With HSE06, we obtain for monoclinic Tl₃Tm₂ScTe₆ (No. 12) (remark: 4f levels left out) a computed band gap of 0.80 eV.